Computed values

CrFe₃Co₈ in Cm was studied in MACE-MPA-0 (machine-learned potential) (remark: doubtful: the cell and its end members may not have kept one structure), where its mixing energy relative to CrCo₂ and FeCo₂ in the Cmcm structure equals 8.707 meV atom⁻¹.